{"formula": "ZnF2(110)", "case": "ligand transfer F* + SnCl4 → Cl* + SnFCl3, which hands Cl to a top Zn atom (originally bonded to 5 F), 1.65 nm² cell", "xc": "r2SCAN+rVV10", "remark": "this method missed its lab check on barriers; a higher saddle may lie on the way", "activation energy from the adsorbed state [eV]": 0.20, "TS energy relative to separated reactants [eV]": -1.28, "reverse activation energy from the adsorbed products [eV]": 0.63}
{"formula": "GaAs (gallium monoarsenide)", "case": "Be-N pair (Be_Ga–N_As), charge -1, C3v symmetry", "xc": "PBEsol at r2SCAN's lattice", "N–Be bond length at the defect (64-site supercell, single k-point) [Å]": 1.768}
{"formula": "amorphous In-Ga-Zn-O (In:Ga:Zn = 5:1:6)", "case": "O atom (bonded to 3 In and 1 Zn; 3.96 Å from the defect) at interstitial H (charge +1; as a hydroxyl; nearest metals Zn at 2.2 Å, In at 2.5 Å, Zn at 2.5 Å, In at 2.5 Å and In at 2.6 Å)", "xc": "DFT (r2SCAN)", "remark": "such values missed their lab check; a learned potential made the glass", "nuclear quadrupole coupling constant C_Q of ¹⁷O [MHz]": 1.92, "EFG tensor asymmetry": 0.28}
{"formula": "a free-standing (011) film of 8 cation layers cut from monoclinic (P21/c) HfO2", "case": "with 1 × (3 O replaced by 2 N) on each face per 37 Å² cell", "xc": "r2SCAN+rVV10", "remark": "the same calculation in HSE06 missed its lab check; the k-mesh can miss a band edge", "IP (bulk VBM, average of both sides) [eV]": 5.34}
{"formula": "the reaction SiH3CH3* → CH3* + SiH3* on Si-terminated tetragonal MoSi2(112) precovered with 5.6 I per nm²", "case": "1.24 nm² cell", "xc": "optB88-vdW//rev-vdW-DF2", "remark": "not checked against measurements; the surface itself rearranges; the search may have missed a lower arrangement of the layer", "reaction energy E_rxn, non-interacting separate adsorbates [eV]": 0.49}
{"formula": "bare MgO(100)", "case": "band of the antisymmetric N-C stretch of CH3 bonded to N (one mode per cell) at the reacting site after the step SiMe3(NMe2) → SiMe3* + NMe2*, 1.4 nm² cell", "xc": "r2SCAN+rVV10", "remark": "such values missed their lab check in r2SCAN+rVV10; the product may have lower forms", "harmonic vibrational frequency [1/cm]": 1153, "ν̃_harm with H replaced by ²H [1/cm]": 1154}
{"formula": "clean (100) facet of the cubic polymorph of TaN (distorted structure)", "case": "intact adsorbed AlMe2Cl, coverage 0.65 per nm²", "xc": "r2SCAN on r2SCAN+rVV10 geometries", "remark": "the thin slab distorts; the surface is metastable, as it has a lower form", "work function after adsorption [eV]": 3.36}
{"formula": "C6H6 adsorbed on Ir(100)", "xc": "RPBE//rev-vdW-DF2", "remark": "the same calculation in rev-vdW-DF2 missed its lab check", "E_ad (negative = bound) [eV]": -1.42, "energy of formation from CH4(g) and H2(g) [eV]": 5.58}
{"formula": "SiH2Cl2* → SiHCl2* + H* step on CoSi2(111) with Si termination and 3.4 EtCp per nm² preadsorbed", "case": "1.49 nm² cell", "xc": "optB88-vdW//rev-vdW-DF2", "remark": "the same calculation in rev-vdW-DF2 missed its lab check on clean surfaces' barriers; the layer has a lower arrangement that the search missed; the barrier may be too high, as the path starts above the reactants' lowest state; DFT didn't follow the whole path", "E_TS − E_IS, with the adsorbed reactant as initial state [eV]": 0.70, "transition-state level on the energy profile, with the gas-phase reactant as zero [eV]": 0.17}
{"formula": "NaTaO3 perovskite", "case": "(111) film at -2% biaxial strain, space group P21/c, pseudocubic axes a ≤ b ≤ c, single domain at 0 K and fixed strain", "xc": "r2SCAN+rVV10 with PBEsol's Born charges and ε∞", "remark": "this method missed its lab check; the soft mode is very sensitive to the pseudopotentials", "through-thickness large-signal dielectric constant κ for a ±1 MV/cm field swing": 109, "out-of-plane polarization change ΔP_⊥ under an applied field of 1 MV/cm [μC cm⁻²]": 9.54, "out-of-plane energy storage density at 1 MV/cm [J/cm³]": 4.72}
{"formula": "NiF2(110)", "case": "reaction Ni(TMEDA)* + 2 F* → Ni vacancy + NiF2(TMEDA)(g) (TMEDA = tetramethylethylenediamine) at a top Ni atom (originally bonded to 5 F), 1.20 nm² cell", "xc": "RPBE//r2SCAN+rVV10", "remark": "not checked against measurements; another spin state is close in energy", "energy required for desorption of the etch product [eV]": 2.06}
{"formula": "HCHO(ads) → CH2(ads) + O(ads) on Me-amd-precovered (2.5 nm⁻²) Rh(111)", "case": "1.57 nm² cell, Me-amd: N,N'-dimethylacetamidinate", "xc": "RPBE//rev-vdW-DF2", "remark": "not checked against measurements", "reaction energy E_rxn, non-interacting separate adsorbates [eV]": -0.06}
{"formula": "oxygen interstitial near the heterointerface of an amorphous HfO2 film on amorphous InGaZnO4", "case": "3.8 Å into the amorphous HfO2 from interface 1, bonded to 3 Hf at charge +2, bonded to 1 Ga + 2 Hf + 1 In at charge -2", "xc": "hybrid DFT (HSE06)", "remark": "one site in one model; the defect moves or rebonds away from this site", "net spin moment, q = 0 [μ_B]": 0.00, "O–Hf bond length, the shortest bond of the O atom, in charge state 0 [Å]": 2.076, "partial charge of the oxygen atom from intrinsic atomic orbitals, charge state 0 [e]": -0.80}
{"formula": "HfC", "sg": "Fm-3m", "case": "Rh migration by the vacancy mechanism, on C's site, paired with a vacancy of C", "xc": "RPBE on r2SCAN geometries", "remark": "not checked against measurements; activation energies built on it missed their lab check", "3D migration barrier [eV]": 2.94, "energy of the highest solute–vacancy exchange transition state above the lowest-energy solute–vacancy pair [eV]": 1.10}
{"formula": "amorphous In-Zn-O with In:Zn = 1:5", "case": "O atom (bonded to 4 Zn; 2.97 Å from the defect) at an O vacancy (charge 0; the missing O was bonded to 4 Zn; nearest metals Zn at 1.7 Å, Zn at 1.7 Å, Zn at 1.8 Å, Zn at 2.4 Å and Zn at 3.2 Å)", "xc": "HSE06 on r2SCAN geometries", "remark": "such values missed their lab check; a learned potential made the glass", "nuclear quadrupole coupling constant C_Q of ¹⁷O [MHz]": -1.42}
{"formula": "Re diffusion along the coincidence-site-lattice interface between Rh(111) and Al-terminated α-Al2O3(0001)", "case": "matched at 3:1 surface cells, rotated by 30°, Al2O3 strained by -2.2% and -2.2%", "xc": "RPBE", "remark": "the same calculation in r2SCAN missed its lab check; an idealized interface; the cell's two interfaces act on each other across the thin layer", "diffusion activation energy along [-101], including any defect formation [eV]": 3.49, "diffusion activation energy along [1-21], including any defect formation [eV]": 3.49}
{"formula": "wurtzite AlN", "sg": "P63mc", "case": "Ge on Al's site next to Hf on Al's site, charge +1, spin 1/2, about C1 symmetry, nucleus: Al with 4 N at 1.87 to 1.90 Å, 3.15 Å from the atom with the most spin", "xc": "PBEsol on HSE06 geometries", "remark": "this charge is never the stable one", "e²qQ/h of ²⁷Al [MHz]": -2.76, "N↑ − N↓ in the atom's Voronoi cell [electrons]": 0.011}
{"formula": "the first transition state in the aqueous cleavage of the Si-O bond of Si(CH3)(OH)2-OSiH3 (a cluster model of a low-k organosilicate) by HF", "case": "6 further explicit waters, etchant at 1 mol/L, associative path; at this point: Si-F forms", "xc": "B3LYP-D4/C-PCM", "r(Si–O_leaving) [Å]": 1.676, "magnitude of the imaginary frequency ν‡ [1/cm]": 139, "forming Si–F bond distance [Å]": 2.264, "attack angle relative to the bond to the leaving group [degrees]": 171}
{"formula": "vapor-phase conversion of WH(O)F3 and BH3 into WH2(O)F2 and BH2F by exchange of ligands", "xc": "ωB97X-D3(BJ)", "distance between the W and F atoms of the reacting bond in the first reactant [Å]": 1.85, "MBO of the reacting W–F bond in reactant 1": 1.03, "first reactant's Hirshfeld charge on tungsten [e]": 0.90, "r(B-H) for the reacting bond of reactant 2 [Å]": 1.20, "Mayer bond order of the reacting B-H bond in the second reactant": 0.98, "B Hirshfeld charge (reactant 2) [e]": 0.18}
{"formula": "monoclinic HfO2 (P21/c) alloyed with Sr and Mo at 3.12% and 3.12% of the metal sites, respectively", "case": "stress-free, one quasi-random Hf30SrMoO64 cell", "xc": "r2SCAN+rVV10", "remark": "not checked against measurements", "arithmetic mean of the Voigt and Reuss bulk moduli [GPa]": 174, "isotropic aggregate shear modulus, (G_V + G_R)/2 [GPa]": 99}
{"formula": "RP Ca4Hf3O10", "case": "(001) film at +2% biaxial strain, space group P21/c, the ideal Ruddlesden-Popper cell's axes a ≤ b, single domain at 0 K and fixed strain", "xc": "DFT (LDA)", "remark": "not checked against measurements; the Ruddlesden-Popper cell can't hold tilts that may lower it", "directionally averaged static relative permittivity ε_r": 25.5, "out-of-plane static dielectric constant": 20.5, "ε_s along a": 28.0, "static ε_r along b": 28.0, "static dielectric constant along c": 20.5}
{"formula": "diffusion of F along the Rh(111)–TaN(0001) coincidence boundary, with N-terminated WC-type TaN", "case": "matched at 16:13 surface cells, rotated by 13.9°, TaN strained by 1.5% and 1.5%", "xc": "DFT-PBEsol", "remark": "the same calculation in r2SCAN missed its lab check; an idealized interface; some host atoms leave their sites in the lowest form; the defect probably lies lower away from the interface", "ΔE(F_i) relative to the most stable F state there [eV]": 2.21}
{"formula": "amorphous In-Ga-Zn oxide (In:Ga:Zn = 1:2:1)", "case": "Ga atom (neighbours O at 1.90, 1.91, 1.94 and 2.12 Å; H at 1.58 Å; nearest metal Zn at 2.90 Å; 1.58 Å from the defect) at an O vacancy with one H 3.5 Å away (charge -1; as H on metal; the missing O was bonded to 1 In and 2 Ga; the metals nearest to the vacant site are In at 1.5 Å, Ga at 1.7 Å, In at 2.6 Å, Ga at 2.9 Å and Ga at 3.2 Å)", "xc": "LAK on r2SCAN geometries", "remark": "such values missed their lab check; a learned potential made the glass; metals trap two of the electrons, and in HSE06 such forms are almost never as stable as charge +1", "nuclear quadrupole coupling constant C_Q of ⁷¹Ga [MHz]": -17.3, "EFG tensor asymmetry": 0.39}
{"formula": "cubic yttrium sesquioxide", "sg": "Ia-3", "case": "Ca-F pair (Ca_Y–F_O), in its lowest form at each charge", "xc": "hybrid DFT (HSE06)", "remark": "not checked against measurements", "(−1/0) level relative to the valence band maximum [eV]": 5.41, "shift per unit pressure of the (0/-1) defect level measured from the valence band edge, E_T − E_V [meV/GPa]": 17, "pressure derivative of the (0/-1) level depth below the conduction-band minimum [meV/GPa]": 12}